Simulation summary

Formula & Symmetry & System & Functional & Defect formation enthalpy ΔH$_f$ [eV] \\
\hline
monoclinic zinc molybdate & - & neutral O monovacancy (VO), O-rich & DFT (r2SCAN) & 4.40 \\
TaSr$_6$O$_8$ & Fm$\bar{3}$m & neutral O monovacancy (VO), O-rich & DFT (r2SCAN) & 6.55 \\
CaSc2O4 & Pnma & neutral Ca vacancy, Ca-rich & DFT (r2SCAN) & 8.82 \\
GaSc$_2$Te & R$\bar{3}$m & neutral Ga monovacancy (VGa), Ga-rich & r2SCAN+rVV10 & 1.75 \\
VMnAgO$_4$ & Pnma & neutral Mn monovacancy (v$_\text{Mn}$), Mn-rich & r2SCAN+U & 4.41 \\
Cu$_2$BaO$_2$ & I4$_1$/amd & neutral O monovacancy (VO), O-rich & DFT (r2SCAN) & 4.19 \\
Fe$_8$Co$_3$ZnO$_{16}$ & P$\bar{4}$m2 & neutral O monovacancy (VO), O-rich & r2SCAN+U & 4.50 \\
Hf$_4$InN$_3$ & P6$_3$/mmc & neutral N monovacancy (VN), N-rich & DFT (r2SCAN) & 3.77 \\